DFT results

- TiCoSi4(010) surface (space group Amm2), 3.5 Å slab: DFT-r2SCAN density of electronic states g(E) within roughly 0.2 eV on either side of the Fermi level 0.614 states/eV per atom
- TaSi2, slab model of the (001) surface, thickness ~8 Å, Ge replacing the outermost Si atoms: MS2 Fermi-level density of states 0.627 states/eV per atom
- Mo2N(11-20) surface (space group R-3m), 7.3 Å slab: DFT-PBE surface energy σ 2.71 J m-2
- In3P2As(100) surface (space group Imm2), 4.2 Å slab: HSE06@PBE calculated E_g 2.26 eV